{"compound": "Al2Cu3Ni2Nb", "space_group": "P3m1, trigonal", "method": "HSE06", "electronic density of states near the Fermi level (within about 0.2 eV) [states/eV per atom]": 0.355}
{"compound": "InAg2SbSe4", "space_group": "I-4m2, tetragonal", "system": "-0.5% equibiaxial strain in (001)", "method": "HSE06", "electronic density of states near the Fermi level (within about 0.2 eV) [states/eV per atom]": 0.159}
{"compound": "NiSi", "space_group": "Pmmn", "system": "+3.38% shear strain between [001] and [010]", "method": "HSE06", "electronic density of states near the Fermi level (within about 0.2 eV) [states/eV per atom]": 0.187, "average Fermi velocity [10⁵ m/s]": 8.334}
{"compound": "Ni2CoV2Si4", "space_group": "P3m1, trigonal", "method": "PBEsol", "electronic density of states near the Fermi level (within about 0.2 eV) [states/eV per atom]": 0.597, "degree of spin polarisation around EF [%]": 50.34, "largest on-site spin moment [μB]": 0.563, "E_MAE (easy axis > 0) [meV/atom]": -0.002, "uniaxial magnetocrystalline anisotropy constant Ku (positive for easy axis) [MJ/m³]": -0.018, "orbital magnetic moment of the most magnetic element [μB]": -0.017}